DFT results

Ta (space group Im-3m), in tension along [110], other stresses relaxed by r²SCAN (remark: past the first instability in r2SCAN) => transverse strain (along [001], at 10% tensile strain) -5.9 %, transverse strain (along [001], at 12.5% tensile strain) -6.9 %, transverse strain (along [001], at 15% tensile strain) -7.1 %, transverse strain (along [001], at 17.5% tensile strain) -7.3 %, transverse strain (along [001], at 20% tensile strain) -6.7 %, transverse strain (along [001], at 22.5% tensile strain) -7.0 %